Within HSE06-D3(BJ)//r2SCAN+rVV10, the etch step (*N)SiF3 + HF(g) + NH3(g) → *NH + NH3(g) + SiF4(g) (HF breaking the last Si-N back bond, with NH3 as the proton's relay; once the site has reacted with 2 HF) on a-Si3N4 (4.3 F nm⁻², 4.3 NH nm⁻²) (initial coordination shell of the reacting Si: 3 F at 1.57, 1.58 and 1.58 Å plus 1 N at 1.67 Å, scissile bond 1.67 Å, supercell area 1.16 nm²) (remark: one patch of a glass that a learned potential made; one site of one small amorphous model; the surface is metastable, as it has a lower form) is found to have a calculated electronic band gap of the thin slab prior to the step, with surface states included of 5.08 eV, an E_HOMO − E_vac of the slab before reaction of -6.86 eV and an E_LUMO − E_vac of the slab before reaction of -1.79 eV.
The reaction O-SiH2(NEt2)* + NH2 → O-SiH2(NEtCHMe)* + NH3 (hydrogen abstraction by a radical; following O-H* + SiH2(NEt2)2 → O-SiH2(NEt2)* + HNEt2; the grafted Si is bonded to one O of the surface) on (101) face of α-cristobalite (SiO2) bearing 4.9 single silanols (≡Si–OH) per square nanometre (slab area 1.63 nm² per cell) was studied in HSE06-D3(BJ)//r2SCAN+rVV10, where its calculated thin-slab band gap with surface states for the starting surface equals 6.03 eV, its E_HOMO − E_vac of the slab before the reaction step equals -6.90 eV, its vacuum-referenced LUMO level of the slab prior to the reaction equals -0.88 eV, its calculated transition-state bandgap of the thin slab with surface states included equals 2.97 eV, its calculated final-state band gap E_g of the thin slab (with surface states, without any gas-phase product) equals 3.09 eV and its E_HOMO − E_vac of the slab after the reaction step with any gaseous product removed equals -4.29 eV.
The etch step (*Si)SiF3 + H2O(g) → *SiH + SiF3(OH)(g) (H2O breaking the last Si-Si back bond; once the site has reacted with 2 HF) on H-terminated Si(110) (one H per surface Si atom) (supercell cross-section 1.25 nm²) was studied in r2SCAN+rVV10 (remark: its k-points omit Γ, so the gap may be too wide; may include the relief of strain in an etched pit), where its calculated electronic gap of the thin product slab (surface states included, no gas-phase products present) equals 2.12 eV.